First-principles data

Mn(H2PO4)2·2H2O in P21/c was studied in r2SCAN+U+rVV10 shifted to the HSE06 gap, where its threshold energy for direct absorption of 1 per micrometer equals 6.78 eV, its theoretical excess of the optical onset over the energy gap equals 1.00 eV, its threshold energy for direct absorption of 10 per micrometer equals 8.53 eV, its coefficient of direct absorption for 589 nm light equals 0.00 per μm and its photovoltaic efficiency limit of a 0.5 μm film from direct optical transitions equals 0.0 %.

Within r2SCAN+rVV10, PuP2O6F2 in #12 is found to have an in-plane hole effective mass of 1.5 m0, a valence-band density-of-states effective mass of 2.8 m0, an effective DOS Nv (T = 300 K) of 1.2e+20 cm⁻³, a spacing between the uppermost valence band and the next one of like spin of 0.19 eV and an E_VBM − E_VBM(opposite spin) of 0.90 eV.

Within r2SCAN, the V-Al compound V2Al in #139 is found to have a bulk modulus K of 126 GPa.

ScMn2Ni9 in P4/mmm was studied in r2SCAN, where its free-carrier plasma frequency equals 3.88 eV, its vF,rms equals 3.41 ×10⁵ m/s, its bulk resistivity × electron mean free path equals 13.3 ×10⁻¹⁶ Ω m², its minimum plasma frequency equals 3.37 eV, its largest intraband plasma frequency equals 4.11 eV and its product of bulk resistivity and mean free path (ρ0λ) along the optimal axis equals 11.6 ×10⁻¹⁶ Ω m².